First-principles data

1. dissociative electron capture by CF3CH=CHCF3 in the gas phase to give CF3CHCCF3⁻ and atomic hydrogen, parent molecule: (E)-1,1,1,4,4,4-hexafluoro-2-butene: CCSD(T)//ωB97X-D3(BJ) (remark: not checked against measurements) E_th (thermochemical, 0 K) 2.15 eV
2. gas-phase dissociative ionization e⁻ + Zr(tBu)Cl3 → Zr(tBu)Cl2 + Cl⁺ + 2 e⁻: ωB97M-V//ωB97X-D3(BJ) (remark: not checked against measurements) E_th (thermochemical, 0 K) 18.03 eV
3. the gas-phase dissociative ionization e⁻ + SiHEt2 → SiEt2 + H⁺ + 2 e⁻: CCSD(T)//ωB97X-D3(BJ) (remark: not checked against measurements) E_th (thermochemical, 0 K) 16.38 eV
4. CO⁺ + CoCl(CO) + 2e⁻ fragmentation channel of gas-phase CoCl(CO)2 under electron impact: B2GP-PLYP-D3(BJ)//ωB97X-D3(BJ) (remark: not checked against measurements) E_th (thermochemical, 0 K) 14.92 eV
5. SiH3⁺ + Mg(SiH3) + 2e⁻ fragmentation channel of gas-phase Mg(SiH3)2 under electron impact: r²SCAN-D4//ωB97X-D3(BJ) (remark: not checked against measurements) E_th (thermochemical, 0 K) 10.65 eV
6. gas-phase ion-pair formation e⁻ + GaMe3(NMe3) → GaMe3⁻ + NMe3⁺ + e⁻: B2GP-PLYP-D3(BJ)//ωB97X-D3(BJ) (remark: not checked against measurements) E_th (thermochemical, 0 K) 8.83 eV
7. gas-phase DEA reaction InH2Br + e⁻ → InH2⁻ + Br: r²SCAN-D4//ωB97X-D3(BJ) (remark: not checked against measurements) E_th (thermochemical, 0 K) 2.37 eV
8. electron-impact ion-pair formation from gas-phase FeBr(CO)4 producing FeBr(CO)3⁻ and CO⁺: PBE0-D3(BJ)//ωB97X-D3(BJ) (remark: not checked against measurements; the double hybrid and the other functionals disagree) E_th (thermochemical, 0 K) 12.32 eV